DFT results

Ta3Si5 [P4/mmm], at 5 gigapascals by DFT (PBEsol) → density of states within about 0.2 eV of the Fermi level 0.763 states/eV per atom